ordered ZrIn₁.₅Al₁.₅ (P4̄m2, #115) | PBE | computed band gap 0.0 eV
Zr₂ScKO₆ (Amm2, #38), P = 16 GPa | PBEsol | lattice constant a 8.026 Å | lattice constant b 5.541 Å | lattice constant c 5.676 Å | density 4.769 g/cm³ | mean distance to the nearest neighbour 2.048 Å | shortest distance from K to its first shell of neighbours 2.755 Å
NbTaMgO₆ (P4₂nm, #102) | LDA | computed band gap 2.5 eV
V₃S₄Se₂ (P3̄m1, #164), uniaxial strain ε = +1% along [112̄0] | PBE+D2 | spin polarisation near the Fermi level 0.22 % | largest spin moment on one atom 0.182 μB
Cr₅TaN₆ (P6̄m2, #187), ε_biax = +1.5% in the (0001) plane | r2SCAN | computed band gap 0.0 eV
PdPt₂IrSi₄ (Pm, #6) | r2SCAN | lattice constant a 5.524 Å | lattice constant b 3.561 Å | lattice constant c 6.012 Å | density 11.25 g/cm³ | mean distance to the nearest neighbour 2.410 Å | β of the conventional cell 90.42 °
Si2CGe (Pmn21), +1.5% biaxial strain in the (001) plane, other dimensions held | PET-MAD-S 1.6 (machine-learned potential) | energy relative to the unstrained cell 5.597 meV/atom | mean in-plane stress, positive in tension 3.926 GPa
SnSe₂ (tin(IV) selenide), 2D sheet, using the WSe₂ cell parameters | PBEsol | density of states within about 0.4 eV of the Fermi level 0.605 states/eV per atom